{"compound": "regular Si-N bond near the interface of Si3N4 on the polar faces of GaN", "system": "1.1 Å into the amorphous Si3N4 from interface 2, the N face, (000-1), of GaN against Si3N4, total charge 0, reaction: Si-N + H2O → Si-OH + H-N", "method": "HISS", "remark": "one path at one site in one model; the bonds that change differ from those named; an end point may not be fully relaxed; may include a change elsewhere in the stack; a higher saddle may be missing; more than one step, with one saddle converged; not checked against measurements", "apparent reaction barrier measured from the isolated neutral site and gaseous H2O [eV]": 1.54}
{"compound": "single H adatom on the Cu(110) surface", "method": "r2SCAN+rVV10", "remark": "this method missed its lab check on barriers", "lowest-barrier direction's hop activation energy [eV]": 0.154}